Simulation summary

Within r2SCAN, a Ga atom (with a share of the trapped electrons; neighbours O at 1.84, 1.90 and 1.99 Å; nearest metal In at 2.53 Å; 2.38 Å from the defect) at interstitial H (charge -1; as a hydroxyl; nearest metals Ga at 2.4 Å, Ga at 2.4 Å, Zn at 2.5 Å, In at 3.1 Å and In at 3.2 Å) in a-InGaZnO$_4$ obtained at a quenching rate of 3 K ps⁻¹ (remark: not checked against measurements; a learned potential made the glass; metals trap two of the electrons, and in HSE06 such forms are almost never as stable as charge +1; includes a lasting rearrangement of the glass; without the cell's charged background, about 0.2 eV higher per unit of positive charge; with the core hole its sign may differ) is found to have an initial-state Ga 1s core-level binding energy shift relative to the Ga average in the defect-free film of 0.19 eV and a Ga 1s binding energy shift in the initial-state approximation, relative to the same atom without the defect of 0.38 eV.